At the r2SCAN0 level, La4HfTi3O14 (R-3m) shows a calculated direct gap Eg,dir of 5.492 eV.